DFT results

formula  system  functional  remark  1D anharmonic fundamental frequency along this mode [1/cm]  anharmonic v = 0 → 2 transition wavenumber [1/cm]  anharmonically corrected fundamental band position after H-to-D exchange [1/cm]  frequency ratio r = ω_H/ω_D including anharmonicity  (ν_anh − ν_harm)/ν_harm [%]
cubic BAs  H(i), charge -1, C3v symmetry, local vibrational mode: the highest of 4, mainly a stretch of B-H  r2SCAN  the neighbours' giving way would lower it by roughly 2%  2303  4492  1700  1.354  -4.7